Simulation summary

With vdW-DF-cx, we obtain for Pb2SSe(110) surface (P4mm) (18.4 Å film) (remark: doubtful: it includes the strain energy of another functional's geometry) a specific surface energy of 0.39 J m⁻².
With DFT (PBE), we obtain for B2 CoAl(110) surface (4.0 Å film) a work function of 4.72 eV.